Calculated properties

When La₂NiGaSe₅ (Cmc2₁) is calculated with r²SCAN, the Bader partial charge averaged over La sites is 1.80 e, the Bader partial charge averaged over Ni sites is 0.28 e, the Bader partial charge averaged over Ga sites is 1.07 e and the Bader partial charge averaged over Se sites is -0.99 e. When Na₂ZrSe₃ (C2/m) is calculated with r²SCAN, the second-order elastic constant C11 is 83.7 GPa, the second-order elastic constant C12 is 23.5 GPa, the second-order elastic constant C13 is 19.5 GPa, the second-order elastic constant C22 is 83.9 GPa, the second-order elastic constant C23 is 20.1 GPa and the second-order elastic constant C33 is 62.9 GPa.